Calculations on the (03-2) surface of Sc10O6Se9 in P-1 with r2SCAN+rVV10 yield a surface energy γ of 0.69 J/m^2.

With r²SCAN, we obtain for the (1 1 2) face of triclinic samarium actinium beryllium oxide (SmAc₃Be₄O₁₀) in No. 1 a surface energy γ of 1.28 J/m^2.